| Compound | Space group | Theory | Result |
|---|---|---|---|
| Sc3AuZn2 | P4/mmm | r²SCAN | N(E_F) with SOC 0.65 per eV per atom |
| Mg2AgAu5 | I4/mmm | r²SCAN | N(E_F) with SOC 0.30 per eV per atom |
| Pd7Sn | Fm-3m | r²SCAN | N(E_F) with SOC 0.99 per eV per atom |
| RhPdPtSn | Pmmm | r²SCAN | N(E_F) with SOC 0.83 per eV per atom |
| NiCu3Au4 | Pmmm | r²SCAN | N(E_F) with SOC 0.41 per eV per atom |
| ZrNiSb | F-43m | r²SCAN | N(E_F) with SOC 0.56 per eV per atom |
| ZrTiPt | Imma | r²SCAN | N(E_F) with SOC 0.70 per eV per atom; E_coh (SOC) 5.97 eV/atom |
| Rh2TiSb | I4/mmm | r²SCAN | N(E_F) with SOC 0.52 per eV per atom |
| Pt5SnSi | P4/mmm | r²SCAN | N(E_F) with SOC 0.14 per eV per atom |
| Hf2MnGa2 | C2/m | r²SCAN | N(E_F) with SOC 0.58 per eV per atom |
| ScPd14Te | P4/mmm | r²SCAN | N(E_F) with SOC 0.91 per eV per atom |
| Hf5Ru4Ag | P4/mmm | r²SCAN | N(E_F) with SOC 0.33 per eV per atom |
| Ba2AgAu7 | P-4m2 | r²SCAN | N(E_F) with SOC 0.25 per eV per atom |
| Mg2Ni3Ir | R-3m | r²SCAN | N(E_F) with SOC 0.75 per eV per atom; E_coh (SOC) 4.15 eV/atom |
| Ti3W | Cmcm | r²SCAN | N(E_F) with SOC 1.41 per eV per atom; E_coh (SOC) 5.30 eV/atom |
| CaAu12In6 | R-3 | r²SCAN | N(E_F) with SOC 0.32 per eV per atom |